Simulation summary

Calculations on orthorhombic ordered Sn0.25Ge0.25Si0.5O2 (space group Pmmm) with LDA (remark: doubtful: it includes the strain energy of another functional's geometry) yield an excess enthalpy over a mechanical mixture of Pmmm GeSiO4 and Pmmm SnSiO4 of 12.44 meV per atom.